Simulation summary

With PBEsol, we obtain for S substituting for F (site 3 of 4) in TlInTiF6 (Cm) (1 in 24) (remark: doubtful) a calculated max. energy gap near E$_F$ of 0.859 eV.

Calculations on a neutral scandium vacancy defect (site 1 of 3) in Au$_4$InSc$_5$ (P4/mmm, tetragonal) (40-atom cell) with r2SCAN yield a density of states N(E) averaged over approximately E$_F$ ± 0.4 eV of 0.725 states/eV per atom.

With TM, we obtain for the (11-20) surface of LiN3 (R-3m) (4.9 Å film) (remark: doubtful: it includes the strain energy of another functional's geometry) a surface energy of 0.30 J/m2.

Calculations on the (110) surface of BeGeN2 (I-42d) (7.4 Å film) with OFR2 yield an E$_{vac}$ − E$_{CBM}$ of 3.91 eV.